Simulation summary

Crystal & Symmetry & Method & Calculated direct gap E$_{g}$^dir [eV] & experiment \\
\hline
Cs$_{2}$K$_{2}$BeP$_{2}$ & R$\bar{3}$m, #166 & LAK & 1.44 & - \\
Fe2O3 & P21/m & r2SCAN+U & 2.29 & Fe2O3 (corundum, R-3c): smallest direct gap = 2.58 eV (photoelectrochemical spectral response) \\
CsCuCoF$_{6}$ & C2/c, #15 & r2SCAN+U & 0.57 & - \\
Rb$_{2}$CuBeBr$_{6}$ & P2$_{1}$/m, #11 & r2SCAN+rVV10 & 0.87 & - \\